Computed values

AgNbO4 (P-1)
functional: HSE06
calculated bandgap: 1.86 eV